Simulation summary

Compound, Space group, Case, Method, Shortest C-Cu interatomic distance [Å]
Cu, Fm-3m, "Mg-C pair (Mg on Cu's site and interstitial C), 108-site supercell, 4.04 Å apart, sharing 1 host neighbour, C beside 6 Cu", DFT (r2SCAN), 1.90